Simulation summary

DFT (r2SCAN) predicts that an O atom (neighbours Zn at 1.90 Å (which has 5 O), In at 2.01 Å (4 O), In at 2.03 Å (5 O)) in amorphous InGaZnO4 of low density (4.75 g/cm³) (defect-free, quenched sample 2) (remark: not checked against measurements; a learned potential made the glass) has an initial-state O 1s core-level binding energy shift relative to the O average in the defect-free film of -0.59 eV.